First-principles data

Crystal & Space group & System & Method & Remark & Result \\
\hline
CaZnTeS & P3m1 & - & r2SCAN meta-GGA & - & BTE-calculated LTC along the a axis at 300 K using r2SCAN 3.17 W m⁻¹ K⁻¹; lattice contribution to the thermal conductivity along b at 300 K (Boltzmann transport, r2SCAN meta-GGA) 3.17 W m⁻¹ K⁻¹; κL along c at 300 K (r2SCAN-BTE) 0.90 W m⁻¹ K⁻¹; phonon mean-free-path at a normalised accumulated thermal conductivity of 0.5 at 300 K (Peierls–Boltzmann equation, r²SCAN) 11.8 nm; average lattice thermal conductivity κL at 300 K without isotope scattering (Boltzmann transport equation, r2SCAN) 2.43 W m⁻¹ K⁻¹; four-phonon scattering fraction for heat-carrying modes at 300 K from the Boltzmann transport equation with r2SCAN 21.3 % \\
Ti6IrAu & Pm-3 & - & r2SCAN, intrinsic part, bands filled at 300 K & without its moments & SHC for spin along the spin-current direction (r2SCAN) 49 ħ/e S/cm; spin-Hall conductivity (SHC) at the r²SCAN level 183 ħ/e S/cm \\
Mg2InN & P63/mmc & - & HSE06 hybrid DFT & without scattering by electrons; metallic, and in good metals electrons carry most of the heat; the lattice part leaves out scattering by electrons, so may be too high & Wiedemann–Franz estimate of the electron thermal conductivity in r2SCAN at 300 K 18.00 W m⁻¹ K⁻¹; BTE-calculated a-axis lattice thermal conductivity κL at T = 300 K at the HSE06 level 9.59 W m⁻¹ K⁻¹; κL along b at 300 K (BTE, HSE06) 9.59 W m⁻¹ K⁻¹; lattice thermal conductivity along the c axis at 300 K (BTE, HSE06) 1.97 W m⁻¹ K⁻¹; average lattice thermal conductivity without isotope scattering at 300 K from the Boltzmann transport equation using HSE06 7.42 W m⁻¹ K⁻¹; κph at 300 K along the most thermally conductive direction, from the BTE at the HSE06 level 9.59 W m⁻¹ K⁻¹ \\
PdCu7 & Fm-3m & (100) facet & r2SCAN meta-GGA & - & surface energy 1.72 J m-2 \\
PaCl5 & C2/c & - & the Bethe-Salpeter equation for an X-ray absorption spectrum (on r2SCAN's bands) & at one of Cl's 3 sites & BSE absorption cross-section at the first Cl K-edge peak 0.13 Mb \\
Cu2ZnGeTeS3 & P1 & - & r2SCAN+rVV10 & - & bulk modulus 76 GPa \\
RuSn & P213 & (201) surface & r2SCAN meta-GGA & - & surface energy 1.59 J m-2 \\
double perovskite LiNd2OsO6 & - & (11-3) facet & r2SCAN meta-GGA & - & surface energy 1.29 J m-2 \\
MgZn2Te3 & Imm2 & (010) facet & r2SCAN meta-GGA & - & VBM depth below vacuum 5.77 eV \\
NdRe2Ge2 & C2/m & - & GGA-PBEsol & - & electrical resistivity of a square nanowire 8 nm wide at 300 K 77.1 μΩ·cm \\
Ag2ZnSiO4 & Pc & - & TASK & - & calculated direct–fundamental bandgap difference (TASK) 0.09 eV \\
MoRu2 & Cmcm & - & r2SCAN meta-GGA & - & bulk modulus 310 GPa \\
NbVO5 & P4/nmm & - & DD-r2SCANH with spin-orbit coupling & - & Eg^dir − Eg (DD-r2SCANH) 0.00 eV \\
silver indium disulfide (AgInS2) & Pna2_1 & wavelength: 193, thickness: 2000, diameter: 50, bias: 3, gap: HSE06, bands: hse06 & AMSET (on HSE06's bands) & - & electron mobility in the photodiode 307.5 cm²/(V s); mobility μp of holes in the photodiode material 19.8 cm²/(V s) \\
LiLa2NbO6 & P21/c & - & r2SCAN+U & - & four-phonon scattering fraction for heat-carrying modes at 300 K from the Boltzmann transport equation with r2SCAN+U 8.0 %; enhancement of lattice thermal conductivity by isotopic purification at 300 K (r2SCAN+U) 0.11 % \\
AlGeSe & R-3m & gap: HSE06 & Meep, on r2SCAN with the gap of HSE06 & - & mask-induced best-focus difference between two pitches 7.6 nm; image contrast of the mask's dense lines 92.4 % \\
YWB4 & Pbam & - & Boltzmann equation in r2SCAN & - & fraction of the phonon thermal conductivity carried by interband tunneling at 300 K (r2SCAN BTE) 0.57 %; max-to-min anisotropy ratio of the phonon thermal conductivity at 300 K from r²SCAN BTE calculations 1.63; lowest directional κL at 300 K (r2SCAN, phonon BTE) 33.20 W m⁻¹ K⁻¹; mean relative phonon linewidth at 300 K (BTE, r2SCAN) 0.36 %; lattice thermal conductivity (κxx + κyy + κzz)/3 at 300 K (r2SCAN, BTE) 41.40 W m⁻¹ K⁻¹ \\
SrRhBi2 & Cmcm & - & r2SCAN meta-GGA & - & net magnetization 0.00 μ_B/atom \\
magnesium orthovanadate (Mg3V2O8) & C2/m & - & r2SCAN+rVV10 & - & average volume per atom 11.8 Å³ per atom \\
NaCl-type lanthanum monotelluride & - & - & Ziman's formula (on r2SCAN's electron-phonon coupling, with PBEsol's spin-orbit correction) & - & phonon-limited TCR at 300 K (r2SCAN, including any SOC correction) 0.341 % per K \\
Bi2Ta3S6 & P6_3/mcm & - & r2SCAN+rVV10 & - & net magnetization 0.00 μ_B/atom \\
NaBiO2 & C2/c & - & r2SCAN+rVV10 & - & formation enthalpy -1.52 eV atom⁻¹ \\
Sc6SbSe4 & C2/m & - & r2SCAN meta-GGA & - & bulk modulus 73 GPa \\
IrSb2 & P2_1/c & - & r2SCAN meta-GGA & - & modulus of elasticity in shear 82 GPa; Young's modulus 204 GPa \\